First-principles data

formula; symmetry; system; theory; result
YAl2GaN4; I4/mmm; -; PET-OMAD-S (machine-learned potential); "GH 56.86 GPa; Young's modulus (Voigt–Reuss–Hill average) 155.3 GPa; elastic stiffness c11 301.4 GPa; elastic stiffness c12 79.62 GPa; elastic stiffness c13 139.9 GPa; elastic stiffness c33 477.8 GPa"
CaF2-type PtGa2; -; -; PET-OMAD-S (machine-learned potential); ΔHf -0.57 eV atom⁻¹
In3NAs2; P3m1; -; GGA-PBEsol; density of states within about 0.2 eV of the Fermi energy 0.131 states/eV per atom
CaMnF4; I4/mcm; -; r²SCANh; maximum local spin moment 4.246 μB
NbTe4; P4/mcc; -; MACE-MPA-0 (machine-learned potential); "elastic stiffness c44 23.23 GPa; Poisson's ratio (Voigt–Reuss–Hill average) 0.252; speed of sound (longitudinal, polycrystalline) 3.381 km s⁻¹; shear sound speed (polycrystalline) 1.948 km s⁻¹; ΘD (elastic) 208.5 K"
γ-Li3AsO4; Pnma; (001) in-plane biaxial strain of -1.5%; PBE0@PBE; computed minimum vertical band gap 6.877 eV
CrTiPSb; P3m1; at 2 GPa; GGA-PBEsol; "unit-cell edge length a 3.532 Å; unit-cell edge length c 6.197 Å; ρ 6.264 g cm⁻³; mean nearest-neighbour (NN) spacing 2.473 Å; ⟨dNN⟩ (Cr site, 7-fold coordination) 2.530 Å"
LiAgMnO2; C2/c; -; PBE+U; ΔHf -1.41 eV atom⁻¹